{"formula": "C on O's site with added H near the interface of amorphous SiO2 on amorphous InGaZnO4 (model 2)", "case": "6.6 Å into the a-InGaZnO4 from interface 1", "xc": "HISS", "remark": "one site in one model; one charge is only metastable; the defect moves or rebonds away from this site; a nearby site is lower; a lower state of another sort isn't counted; includes a wider rearrangement of the stack; an unsure charge correction; its depth differs with its charge; the same calculation in HSE06 missed its lab check", "transition level above valence band of amorphous InGaZnO4 (+4/+3) [eV]": 7.19}